Calculated properties

| formula | symmetry | system | theory | remark | result |
|---|---|---|---|---|---|
| Au8Ga2Sb (gold gallium antimonide) | C2/m, monoclinic | (110) slab, 7.5 Å thick layer | DFT-r2SCAN | doubtful: it includes the strain energy of another functional's geometry | specific surface energy 0.52 J m-2 |
| Ti3Nb2W2N7 | P3m1 | - | HISS | - | DOS within ~0.4 eV of E_F 0.254 states/eV per atom |
| Ru5Pt2 | Immm | (010) surface, 7.6 Å film | vdW-DF | - | DOS within ~0.2 eV of E_F 1.273 states/eV per atom |
| Ta-Nb-Mo compound TaNbMo10 | C2/m, monoclinic | - | PET-MAD-S 1.6 (machine-learned potential) | - | formation energy per atom -0.06 eV atom⁻¹ |